First-principles data

- ScNi2Al [P63/mmc]: r2SCAN Bader volume averaged over Sc sites 10.5 Å^3, Bader volume averaged over Ni sites 17.8 Å^3, Bader volume averaged over Al sites 10.7 Å^3
- Fe2Ga [P63/mmc, No. 194]: r2SCAN Bader volume averaged over Fe sites 12.1 Å^3, Bader volume averaged over Ga sites 13.6 Å^3
- MgMnPd2 [I4/mmm, No. 139]: r2SCAN Bader volume averaged over Mg sites 5.3 Å^3, Bader volume averaged over Mn sites 12.4 Å^3, Bader volume averaged over Pd sites 21.6 Å^3
- C10H10N4O2 [P-1, No. 2]: r2SCAN+rVV10 Bader volume averaged over C sites 9.2 Å^3, Bader volume averaged over H sites 4.9 Å^3, Bader volume averaged over O sites 17.7 Å^3, Bader volume averaged over N sites 15.3 Å^3
- NiSb2O6 [P42/mnm, No. 136]: r2SCAN+U Bader volume averaged over Ni sites 8.7 Å^3, Bader volume averaged over Sb sites 8.9 Å^3, Bader volume averaged over O sites 12.3 Å^3
- BaRh2(P2O7)2 [P-1, No. 2]: r2SCAN Bader volume averaged over Ba sites 24.5 Å^3, Bader volume averaged over Rh sites 11.7 Å^3, Bader volume averaged over P sites 2.9 Å^3, Bader volume averaged over O sites 14.6 Å^3
- Fe2NiIr [Cmmm, No. 65]: r2SCAN Bader volume averaged over Fe sites 10.1 Å^3, Bader volume averaged over Ni sites 12.0 Å^3, Bader volume averaged over Ir sites 17.5 Å^3
- BaSrNi4Sn2 [P-6m2, No. 187]: r2SCAN Bader volume averaged over Ba sites 29.5 Å^3, Bader volume averaged over Sr sites 21.0 Å^3, Bader volume averaged over Ni sites 18.5 Å^3, Bader volume averaged over Sn sites 27.3 Å^3
- Y2MnNiGe4 [Amm2, No. 38]: r2SCAN Bader volume averaged over Y sites 16.2 Å^3, Bader volume averaged over Mn sites 14.4 Å^3, Bader volume averaged over Ni sites 14.5 Å^3, Bader volume averaged over Ge sites 21.8 Å^3
- Sr3AlSn2 [Pnma]: r2SCAN Bader volume averaged over Sr sites 23.4 Å^3, Bader volume averaged over Al sites 27.2 Å^3, Bader volume averaged over Sn sites 54.8 Å^3
- InTi4S8 [F-43m]: r2SCAN Bader volume averaged over In sites 18.5 Å^3, Bader volume averaged over Ti sites 9.4 Å^3, Bader volume averaged over S sites 26.0 Å^3
- Sr2MnNpSe5 [Cmc21, No. 36]: r2SCAN+rVV10 Bader volume averaged over Sr sites 19.6 Å^3, Bader volume averaged over Mn sites 14.1 Å^3, Bader volume averaged over Np sites 20.3 Å^3, Bader volume averaged over Se sites 33.9 Å^3